Calculated properties

Calculations on ZnWSe₄ (C2/c) with rVV10 yield a shortest bond length from Se to its first coordination sphere of 2.388 Å and a longest Se bond length in the first coordination shell of 2.775 Å.

With GGA-PBEsol, we obtain for TaW₃ (Immm) a ρ(300 K) of 3.9 μΩ·cm.

Calculations on Al₇P₃As₃Sb (R3m) with r²SCAN yield a theoretical smallest valence-to-conduction band gap at the same k-point of 1.188 eV.

With r²SCAN, we obtain for W₂TaNbC₄ (Pmmm) a N(E) within ~0.2 eV of E_F of 0.399 states/eV per atom.